Computed values

At the LAK on r2SCAN geometries level, In$_2$O$_3$ (cubic, Ia-3) with a substitutional Ce content of 9.5×10²⁰/cm³ (3.12% of In lattice sites) (neutral dopants periodically arranged on sites of symmetry 2 with 6-fold oxygen coordination, undoped lattice constants from r2SCAN, SOC omitted) (remark: not checked against measurements; another form is close in energy, and other methods may prefer it; dopant states pin the Fermi level, so the carrier count is an estimate) shows a change in VBM energy due to doping, with the host atom cores as reference of -0.039 eV, a retained spectral weight at the valence band maximum (VBM) of 96 %, a cerium character of the valence band edge of 0.4 %, an exchange splitting of the valence band maximum (minority minus majority spin) of 0.000 eV, a change in CBM energy due to doping, with the host atom cores as reference of 0.104 eV and a fraction of spectral weight preserved at the conduction band edge of 95 %.